Task: estimate the GGA-PBE result for Bi2O2Te (I4/mmm).
Answer: density of states at the Fermi level 0.028 states/eV per atom

Task: estimate the SevenNet-0+D3(BJ) (machine-learned potential) result for Sr<sub>6</sub>PbSnO<sub>2</sub> (P4/mmm).
Answer: formation energy -1.61 eV/atom

Q: What does GGA-PBE give for a 2D sheet of GeCr<sub>2</sub>SiSe<sub>6</sub>?
A: The ionization energy is 5.66 eV.

Task: estimate the LDA+SOC result for La2SSe2 (P-6m2).
Answer: mean electron effective mass 0.88 m_e

Task: estimate the GGA-PBE result for the (010) surface of GeSiO4 (Cc) (13.3 Å film).
Answer: electron affinity 5.42 eV

Task: estimate the DFT-LDA result for Cs<sub>3</sub>CuO (P6<sub>3</sub>/mmc).
Answer: mean electron effective mass 0.61 m_e

Task: estimate the GGA-PBEsol result for trigonal Mg<sub>3</sub>Bi<sub>2</sub>.
Answer: formation energy -0.24 eV/atom
In experiments on it, the formation enthalpy is -30.3 kcal/mol (298 K).

Q: What does PET-OMAD-S+D3(BJ) (machine-learned potential) give for Al<sub>8</sub>AsPSb<sub>6</sub> (Amm2)?
A: The bulk modulus is 60 GPa.

Task: estimate the DFT-LDA result for a sheet of 1T-PtSe2 (P-3m1) (1 layer).
Answer: electron affinity 4.61 eV

Q: What does MACE-MPA-0 (machine-learned potential) give for a (100)-oriented BaAl<sub>4</sub> surface (I4/mmm) (film thickness 13.6 Å)?
A: The surface energy is 0.73 J/m2.

Task: estimate the GGA-PBEsol result for Pb substituting for Al (6-fold site) in Al4SnO8 (C2/m) (12.5% Pb) (remark: doubtful).
Answer: net spin moment of the cell 0.468 μB and largest spin moment on one atom 0.066 μB

Q: What does DFT-LDA give for ScGaO<sub>3</sub> (C2/m) (remark: doubtful)?
A: The hole mass (harmonic mean over directions) is 1.426 m_e.